Relaxed structures from a DFT study of gaseous W(CO)5(NMe3); name: pentacarbonyl(trimethylamine)tungsten

They can include metastable forms and fragments. An ion may have rearranged or come apart. Learned potentials proposed many of the starting structures.

The neutral form of W(CO)5(NMe3) (8 C, 9 H, 1 N, 5 O and 1 W atoms, singlet), relaxed in ωB97X-D3(BJ):
24
pbc="F F F"
W -0.823 -0.719 -0.772
C -2.023 -1.836 -1.886
O -2.719 -2.492 -2.532
C -2.491 -0.112 0.261
O -3.461 0.192 0.791
C -0.609 -2.319 0.498
O -0.527 -3.238 1.178
C 0.732 -1.396 -1.93
O 1.551 -1.807 -2.62
C -1.123 0.807 -2.114
O -1.327 1.62 -2.895
C 0.884 1.893 -0.002
N 0.636 0.566 0.595
C 0.05 0.758 1.936
C 1.933 -0.123 0.753
H 1.329 1.771 -0.998
H 1.572 2.485 0.63
H -0.065 2.435 -0.102
H -0.161 -0.219 2.391
H -0.89 1.318 1.854
H 0.744 1.318 2.589
H 1.774 -1.118 1.189
H 2.603 0.457 1.414
H 2.414 -0.24 -0.226

The cation of W(CO)5(NMe3) (8 C, 9 H, 1 N, 5 O and 1 W atoms, charge +1, doublet), relaxed in ωB97X-D3(BJ):
24
pbc="F F F"
W 0.219 -0.438 -1.218
C -1.68 -1.314 -1.379
O -2.688 -1.814 -1.511
C 0.676 -1.176 -3.087
O 0.937 -1.588 -4.113
C -0.341 1.374 -2.115
O -0.618 2.335 -2.646
C 2.126 0.424 -1.202
O 3.153 0.899 -1.251
C 0.772 -2.306 -0.454
O 1.053 -3.341 -0.088
C -0.386 1.813 0.935
N -0.186 0.34 0.916
C 0.971 0.028 1.797
C -1.392 -0.293 1.512
H -0.539 2.164 1.969
H -1.271 2.076 0.342
H 0.497 2.314 0.517
H 0.776 0.396 2.817
H 1.879 0.515 1.419
H 1.132 -1.057 1.843
H -2.28 -0.03 0.923
H -1.539 0.062 2.545
H -1.272 -1.384 1.526

The anion of W(CO)5(NMe3) (8 C, 9 H, 1 N, 5 O and 1 W atoms, charge -1, doublet), relaxed in ωB97X-D3(BJ):
24
pbc="F F F"
W -0.983 -0.859 -0.902
C -2.14 -1.949 -2.028
O -2.83 -2.603 -2.703
C -2.499 -0.363 0.364
O -3.371 -0.082 1.086
C -0.501 -2.426 0.306
O -0.234 -3.331 0.993
C 0.668 -1.215 -2.042
O 1.61 -1.421 -2.699
C -1.357 0.831 -1.976
O -1.579 1.794 -2.595
C 1.109 1.805 -0.103
N 0.711 0.631 0.661
C -0.003 1.009 1.873
C 1.868 -0.196 0.976
H 1.573 1.487 -1.048
H 1.83 2.438 0.461
H 0.222 2.405 -0.349
H -0.351 0.103 2.39
H -0.888 1.604 1.609
H 0.64 1.599 2.563
H 1.544 -1.096 1.518
H 2.607 0.355 1.6
H 2.355 -0.519 0.045
